AlIn4As5 in R3m, (11-20) surface, 8.6 Å thin film
functional: DFT-PBE
valence band maximum below the vacuum level: 5.00 eV

ZrVF6 in I4/mmm, neutral F interstitial, 32-atom cell
functional: RPBE
remark: doubtful
net spin magnetization integrated over the cell: 0.426 μB
max. atomic spin moment m_s: 2.541 μB

CuPt-ordered GaInP2 in R3m, +1.5% biaxial strain in the (0001) plane ({111} of the parent cubic lattice)
functional: DFT (LDA)
calculated widest band gap in the vicinity of the Fermi level: 0.265 eV
calculated energy gap between occupied and unoccupied states: 0.265 eV
observed: unstrained Ga0.5In0.5P (CuPt-ordered, R3m): band gap 1.85 eV (298 K, ordered alloy, smallest gap observed)

GaScO3 in R3c
functional: DFT-PBEsol
density ρ: 5.088 g/cc
average distance from each atom to its closest neighbor: 1.960 Å
length of lattice vector a: 5.172 Å
lattice parameter c: 13.75 Å
average distance from Sc to its 6 nearest neighbors: 2.114 Å